Crystal; System; Method; Remark; Result
amorphous form of InGaZnO4; "O atom (bonded to 1 In, 1 Ga and 2 Zn; 2.97 Å from the defect) at an O vacancy (charge 0; the missing O was bonded to 1 In and 2 Zn; nearest metals Zn at 1.9 Å, In at 1.9 Å, Zn at 2.3 Å, Ga at 2.8 Å and Ga at 3.0 Å)"; LAK on r2SCAN geometries; "such values missed their lab check; a learned potential made the glass"; quadrupole coupling C_Q of ¹⁷O -2.73 MHz
methylated amorphous SiO2 (a model of SiOCH), with 2.8 Si-CH3 and 1.4 OH per nm²; aniline adsorbed, 1.45 nm² cell; r2SCAN+rVV10; "not checked against measurements; one patch of a glass that a learned potential made; the slab may have a lower form"; molecular adsorption energy (negative if bound) -0.93 eV
conversion of the ring species cyclo[CH2CH2CH2CH2CH]* to cyclo[CH2CH2CH2CHCH]* with release of H* onto Ru(10-11); -; optB88-vdW//rev-vdW-DF2; the same calculation in rev-vdW-DF2 missed its lab check; activation barrier from the adsorbed reactant 0.12 eV